First-principles data

Zr3Au2C2 (space group R-3m) by r²SCAN (remark: with spin-orbit coupling) → decomposition energy ΔEd (compound minus competing phases) 48 meV atom⁻¹
Cu16Hg8Si7PoTe32 (space group Cm) by HSEsol → decomposition energy ΔEd (compound minus competing phases) 25 meV atom⁻¹
Hf2Zn2N (space group P-1) by r²SCAN → decomposition energy ΔEd (compound minus competing phases) 156 meV atom⁻¹, total density of states (TDOS) at EF 0.27 per eV per atom
Li3NbO4 (space group Pmn2_1) by r²SCAN → decomposition energy ΔEd (compound minus competing phases) 21 meV atom⁻¹
Li2Ni2Ga3 (space group R-3m) by r²SCAN → decomposition energy ΔEd (compound minus competing phases) 16 meV atom⁻¹, total density of states (TDOS) at EF 0.29 per eV per atom
TaNb38O40 (space group P1) by r²SCAN → decomposition energy ΔEd (compound minus competing phases) 23 meV atom⁻¹, total density of states (TDOS) at EF 0.34 per eV per atom
BaPbHf2O6 (space group Fm-3m) by r²SCAN (remark: with spin-orbit coupling) → decomposition energy ΔEd (compound minus competing phases) 38 meV atom⁻¹
Ba3Ir4Zn4 (space group I-43m) by r²SCAN → decomposition energy ΔEd (compound minus competing phases) 36 meV atom⁻¹, total density of states (TDOS) at EF 0.05 per eV per atom
Hf3Zr3W4N6S8Br4F2 (space group R3) by r²SCAN → decomposition energy ΔEd (compound minus competing phases) 21 meV atom⁻¹
ZnSc3GaAl2O10 (space group C2/c) by r²SCAN → decomposition energy ΔEd (compound minus competing phases) 39 meV atom⁻¹
CaPbMg14Te16 (space group P-4m2) by r²SCAN → decomposition energy ΔEd (compound minus competing phases) 48 meV atom⁻¹
BaAgAl4Si2 (space group R-3m) by r²SCAN → decomposition energy ΔEd (compound minus competing phases) 23 meV atom⁻¹, total density of states (TDOS) at EF 0.19 per eV per atom
Ba7Ta8O24 (space group Pm-3m) by r²SCAN → decomposition energy ΔEd (compound minus competing phases) 26 meV atom⁻¹
Li2Ti4N5 (space group P-3m1) by r²SCAN → decomposition energy ΔEd (compound minus competing phases) 26 meV atom⁻¹, total density of states (TDOS) at EF 0.26 per eV per atom
Fe2GaB2 (space group I4_1/amd) by r²SCAN → decomposition energy ΔEd (compound minus competing phases) 77 meV atom⁻¹
Sr2GeO4 (space group Fddd) by r²SCAN → decomposition energy ΔEd (compound minus competing phases) 22 meV atom⁻¹